First-principles data

Within LDA, Co4 Pd3 [P3m1] (remark: doubtful: it includes the strain energy of another functional's geometry) is found to have an energy of formation of 0.2 eV per atom. Mn1 Ni3 Rh3 Ta1 [Amm2] was studied in MACE-MPA-0 (machine-learned potential), where its energy of formation equals -0.3 eV per atom. N1 Nb3 Si1 [Cmcm] was studied in PBEsol, where its energy of formation equals -1.0 eV per atom. Within r2SCAN, Au3 V2 [P4/nmm] (remark: doubtful) is found to have an energy of formation of -0.1 eV per atom. Within r2SCAN+rVV10, ScRh2Si2 [I4/mmm] (remark: doubtful: it includes the strain energy of another functional's geometry) is found to have an energy of formation of -1.1 eV per atom. Within HSE06, Mo10 Nb1 Ta2 Ti3 [Amm2] is found to have an energy of formation of -0.1 eV per atom. Within vdW-DF3-opt1, Mg2Sc3Ag [P4/mmm] (remark: doubtful: it includes the strain energy of another functional's geometry) is found to have an energy of formation of -0.1 eV per atom. Within LDA, Cu1 Ge1 Zr1 [I4/mmm] (remark: doubtful: it includes the strain energy of another functional's geometry) is found to have an energy of formation of -0.7 eV per atom. Within BLYP+D3, AgCuS [Pnma] (remark: doubtful: it includes the strain energy of another functional's geometry) is found to have an energy of formation of -0.3 eV per atom. Al3 Fe1 Ga3 Zn2 [P-62m] was studied in r2SCAN, where its energy of formation equals 0.0 eV per atom. Within r2SCAN+rVV10, Ca2MnI6 [R-3] is found to have an energy of formation of -1.8 eV per atom. C1 Ge3 [R-3m] was studied in MACE-MPA-0 (machine-learned potential), where its energy of formation equals 0.5 eV per atom. Within r2SCAN, Al2 In3 N2 P3 [Imm2] is found to have an energy of formation of -0.4 eV per atom. bismuth orthoborate (BiBO3) [P21/c] was studied in MS-PBEl (remark: doubtful: it includes the strain energy of another functional's geometry), where its energy of formation equals -1.8 eV per atom. Ge2 Ni1 Ti1 [P4/nmm] was studied in PBEsol, where its energy of formation equals -0.5 eV per atom. Within rVV10, C7NH3S [P1] is found to have an energy of formation of 0.0 eV per atom. Within MACE-MPA-0 (machine-learned potential), Ca5 Hf1 O8 Sr1 [Immm] is found to have an energy of formation of -3.2 eV per atom. C4 Hf2 N4 Ti1 Zr5 [C2/m] was studied in r2SCAN, where its energy of formation equals -1.5 eV per atom. Nb3 Pt1 S8 [P-3m1] was studied in r2SCAN+D3(BJ), where its energy of formation equals -1.0 eV per atom. Cr6 Ge6 Nb1 [P6/mmm] was studied in PBEsol, where its energy of formation equals -0.2 eV per atom. Within PET-MAD-S 1.6 (machine-learned potential), Ag2 Bi1 Sb1 Se4 [Imma] is found to have an energy of formation of -0.3 eV per atom. Within optB88-vdW, a two-dimensional (2D) nanosheet of Re1 S6 Ta1 W1 [Cm] (1 layer) (remark: doubtful: it includes the strain energy of another functional's geometry) is found to have an energy of formation of -1.0 eV per atom. Within MACE-MPA-0 (machine-learned potential), PdSe [P42/mmc] is found to have an energy of formation of -0.4 eV per atom. Within r2SCAN, Fe1 Mo1 V2 [Pmma] (remark: doubtful) is found to have an energy of formation of -0.1 eV per atom.